[GGA-PBEsol] CoZnSiO4 [Imma]: formation energy = -1.7 eV per atom
[LDA] Al6P5As [Pmm2]: formation energy = -0.6 eV per atom
[MACE-MPA-0+D3(BJ) (machine-learned potential)] NaLiNb2O6 [R3]: formation energy = -2.6 eV per atom
[LDA] Na2Zn3Te4 [P-43m]: formation energy = -0.4 eV per atom
[vdW-DF2] Mg3Zn5O8 [Amm2]: formation energy = -2.2 eV per atom
[WC] CsRbZrCl6 [F-43m] (remark: doubtful: it includes the strain energy of another functional's geometry): formation energy = -2.0 eV per atom
[GGA-PBEsol] HgZnSeTe [P2]: formation energy = -0.2 eV per atom
[GGA-PBEsol] orthorhombic PdGe: formation energy = -0.5 eV per atom
[GGA-PBE] Ni3CdN [Pm-3m]: formation energy = -0.1 eV per atom
[r²SCAN] Y3GaC [Pm-3m]: formation energy = -0.7 eV per atom
[WC] half-Heusler ZrCoAs: formation energy = -0.9 eV per atom
[GGA-PBEsol] Y4InN5 [R-3m]: formation energy = -1.5 eV per atom
[GGA-PBE] SnWO5 [Pmm2]: formation energy = -1.7 eV per atom
[SevenNet-0 (machine-learned potential)] HfZrTi2Se8 [C222]: formation energy = -1.1 eV per atom
[r²SCAN] CuAlMo2S8 [P2]: formation energy = -0.5 eV per atom
[PET-OMat-S (machine-learned potential)] Ru2TiAl3 [Pmmm]: formation energy = -0.5 eV per atom
[GGA-PBEsol] AuInTe2 [R-3m]: formation energy = -0.2 eV per atom
[PBE+SOC] SnGe4Se5 [I4/mmm] (remark: doubtful: it includes the strain energy of another functional's geometry): formation energy = -0.3 eV per atom
[GGA-PBEsol] PtNiSi2 [P4mm]: formation energy = -0.6 eV per atom
[GGA-PBE] In4Ga3As7 [R3m], ordering with R3m symmetry, 29% of pairs unlike: formation energy = -0.3 eV per atom
[LDA] SnZnO2 [P21/m] (remark: doubtful: it includes the strain energy of another functional's geometry): formation energy = -1.5 eV per atom
[GGA-PBE] Co6GeSi2 [P-62m]: formation energy = -0.2 eV per atom
[PBE+D3(BJ)] Cd2Ge2P3Cl3 [C2/m]: formation energy = -0.3 eV per atom
[GGA-PBE] BAl2P2As [Imm2] (remark: doubtful: it includes the strain energy of another functional's geometry): formation energy = -0.3 eV per atom